Calculated properties

LaTaO$_{4}$ (lanthanum tantalum oxide) (P$\bar{4}$m2) by DFT (PBEsol) (remark: doubtful: it includes the strain energy of another functional's geometry) -> E$_{form}$ -3.01 eV/atom
LaLuGa$_{2}$O$_{6}$ (lanthanum lutetium gallium oxide) (I$\bar{4}$2m) by r2SCAN+rVV10 -> average electron effective mass 0.82 mₑ
CoF3 (R-3c), +1.8% shear strain between [11-20] and [0001] by DFT (PBE) -> computed bandgap energy 0.00 eV
NdLaSe$_{6}$ (neodymium lanthanum selenide), two-dimensional (2D) nanosheet by DFT (LDA) -> computed bandgap energy 0.00 eV
inverse perovskite Ti$_{3}$InN, uniaxially strained by +0.75% along [110] by SevenNet-0+D3(BJ) (machine-learned potential) -> lowest zone-center optical phonon frequency (negative if imaginary) 151.1 cm-1
WMoGeSi$_{3}$ (P4mm) by DFT (PBE) -> density of electronic states g(E) within roughly 0.4 eV on either side of the Fermi level 0.155 states/eV per atom
CO$_{2}$ (C222$_{1}$) by DFT (PBE) -> density ρ 2.991 g/cc, average nearest-neighbor distance 1.392 Å, length of lattice vector a 3.941 Å, b 7.230 Å, c 6.859 Å, ⟨d$_{NN}$⟩ (C site, 4-fold coordination) 1.401 Å; vs measured: CO2 (dry ice, Pa-3): density 1560 kg/m³
SnSi$_{11}$ (tin silicide) (Cm), (001) plane strained biaxially by -1.5% by DFT (PBEsol) -> length of lattice vector a 20.00 Å, b 3.846 Å, c 6.818 Å, density ρ 2.860 g/cc, average nearest-neighbor distance 2.348 Å, minimum first-shell coordination distance d$_{min}$ of Sn 2.490 Å